compound; system; functional; remark; result
gaseous Ir(OH)⁻; quartet, anion of: hydroxoiridium; ωB97X-D3(BJ); a ground state's spin is unsure; r(Ir-O) 2.015 angstrom
transition state of the gas-phase ligand exchange Ir(acac)(CO)2 + Zn(C2H5)2 → Ir(C2H5)(CO)2 + Zn(C2H5)(acac); "singlet path; acac: acetylacetonate"; ωB97X-D3(BJ); -; "bond-breaking Ir···O distance 2.06 angstrom; Mayer bond index of the breaking Ir···O bond 0.79; bond-breaking Zn···C distance 2.07 angstrom; Mayer bond index of the breaking Zn···C bond 0.76; distance between the Ir and C atoms of the bond being made 2.60 angstrom; Mayer bond order of the developing iridium–carbon bond 0.18"
transition state of the gas-phase silylation Ir(acac)(CO)2 + SiHCl3 → Ir(SiCl3)(CO)2 + Hacac; "singlet path, step 2 of 2; Hacac: acetylacetone (enol), acac: acetylacetonate"; ωB97X-D3(BJ); -; "Ir-O internuclear distance for the bond broken in going from reactants to products 2.01 angstrom; Mayer bond order (MBO) of the Ir–O bond cleaved during the reaction 0.56; H-Si internuclear distance for the bond broken in going from reactants to products 2.70 angstrom; Mayer bond order (MBO) of the H–Si bond cleaved during the reaction 0.05; Ir-Si bond distance (bond that forms during the reaction) 2.36 angstrom; Mayer bond order for the iridium–silicon bond established in the course of the reaction 0.88"
gaseous Ir(OH)⁺; quartet, cation of: hydroxoiridium; ωB97X-D3(BJ); -; r(Ir-O) 1.832 angstrom
gaseous Ir(OMe)2⁺; singlet, cation of: dimethoxoiridium; ωB97X-D3(BJ); -; "center-to-ligand Ir-O separation 1.709 angstrom; θ_O-Ir-O 179 degrees"
gas-phase protolysis Ir(MeCp)(chd) + CH3OH → Ir(CH3O)(chd) + MeCpH; MeCpH: 1-methylcyclopentadiene, chd: 1,3-cyclohexadiene; ωB97X-D3(BJ); -; "length of the newly formed Ir–O bond in the first product 1.88 angstrom; Mayer bond order of the new Ir-O bond in the first product 0.93; q_Hirshfeld(Ir) in product 1 0.20 e; interatomic distance R(H-C) of the newly created bond in the second product 1.11 angstrom; MBO(H–C) for the new bond in the second product 0.92"
the gas-phase protolysis IrCl3 + CH3OH → Ir(CH3O)Cl2 + HCl; -; ωB97X-D3(BJ); a ground state's spin is unsure; "length of the newly formed Ir–O bond in the first product 1.80 angstrom; Mayer bond order of the new Ir-O bond in the first product 1.16; q_Hirshfeld(Ir) in product 1 0.27 e"
gaseous IrOBr⁻; doublet, anion of: bromooxoiridium; ωB97X-D3(BJ); a ground state's spin is unsure; "r(Ir-O) 1.708 angstrom; r(Ir-Br) 2.400 angstrom; Br–Ir–O angle 153 degrees"
gaseous Ir(thd)(CO)2; thd: 2,2,6,6-tetramethyl-3,5-heptanedionato; PBE0-D3(BJ); -; "coordination bond length Ir-O, central atom to ligand 2.017 angstrom; coordination bond length Ir-C, central atom to ligand 1.832 angstrom; IAO charge on the central Ir 0.55 e; QTAIM charge on the central Ir 0.85 e"
gaseous IrOI2⁻; triplet, anion of: diiodooxoiridium; ωB97X-D3(BJ); -; "r(Ir-O) 1.714 angstrom; center-to-ligand Ir-I separation 2.589 angstrom; θ_I-Ir-I 150 degrees; I–Ir–O angle 105 degrees"
gas-phase protolysis Ir(acac)(cod) + N2H4 → Ir(NH2NH)(cod) + Hacac; Hacac: acetylacetone (enol), acac: acetylacetonate, cod: 1,5-cyclooctadiene; ωB97X-D3(BJ); -; "length of the first reactant's iridium–oxygen bond undergoing reaction 2.06 angstrom; Mayer bond order (MBO) of the reactive Ir–O bond in the first reactant 0.87; Hirshfeld partial charge on the Ir atom of the first reactant 0.20 e; H–N interatomic distance for the bond undergoing reaction in the second reactant 1.02 angstrom; Mayer bond order of the reacting H-N bond in the second reactant 0.99"
gaseous Ir(acac)(cod)⁻; doublet, anion of: (acetylacetonato)(1,5-cyclooctadiene)iridium; ωB97X-D3(BJ); -; "center-to-ligand Ir-O separation 2.021 angstrom; smallest iridium–carbon internuclear separation (central atom to ligand) 2.069 angstrom; maximum Ir–C distance (central atom to ligand) 2.086 angstrom; θ_O-Ir-O 93 degrees; O-Ir-cod angle 133 degrees"
the product complex of the gas-phase ligand exchange Ir(acac)(CO)2 + AlH3 → IrH(CO)2 + AlH2(acac); "singlet; acac: acetylacetonate"; ωB97X-D3(BJ); -; "Ir-O internuclear distance for the bond broken in going from reactants to products 2.05 angstrom; Mayer bond order (MBO) of the Ir–O bond cleaved during the reaction 0.40; Al-H internuclear distance for the bond broken in going from reactants to products 2.52 angstrom; Mayer bond order (MBO) of the Al–H bond cleaved during the reaction 0.10; Ir-H bond distance (bond that forms during the reaction) 1.63 angstrom; Mayer bond order for the iridium–hydrogen bond established in the course of the reaction 0.78"
transition state of the gas-phase protolysis Ir(acac)(CO)2 + HI → IrI(CO)2 + Hacac; "singlet path; Hacac: acetylacetone (enol), acac: acetylacetonate"; ωB97X-D3(BJ); -; "bond-breaking Ir···O distance 2.08 angstrom; Mayer bond index of the breaking Ir···O bond 0.65; bond-breaking H···I distance 2.03 angstrom; Mayer bond index of the breaking H···I bond 0.43; distance between the Ir and I atoms of the bond being made 3.24 angstrom; Mayer bond order of the developing iridium–iodine bond 0.28"
gas-phase ligand exchange Ir(acac)(CO)2 + AlH(CH3)2 → IrH(CO)2 + Al(acac)(CH3)2; acac: acetylacetonate; ωB97X-D3(BJ); -; "length of the first reactant's iridium–oxygen bond undergoing reaction 2.04 angstrom; Mayer bond order (MBO) of the reactive Ir–O bond in the first reactant 0.94; Hirshfeld partial charge on the Ir atom of the first reactant 0.09 e; Al–H interatomic distance for the bond undergoing reaction in the second reactant 1.59 angstrom; Mayer bond order of the reacting Al-H bond in the second reactant 0.94; Hirshfeld charge on Al in the second reactant 0.55 e"
intermediate of the gas-phase ligand exchange Ir(acac)(CO)2 + AlCl3 → IrCl(CO)2 + Al(acac)Cl2; "singlet, with both the old and the new bonds; acac: acetylacetonate"; ωB97X-D3(BJ); -; "Ir-O internuclear distance for the bond broken in going from reactants to products 2.12 angstrom; Mayer bond order (MBO) of the Ir–O bond cleaved during the reaction 0.25; Al-Cl internuclear distance for the bond broken in going from reactants to products 2.48 angstrom; Mayer bond order (MBO) of the Al–Cl bond cleaved during the reaction 0.50; Ir-Cl bond distance (bond that forms during the reaction) 2.34 angstrom; Mayer bond order for the iridium–chlorine bond established in the course of the reaction 0.59"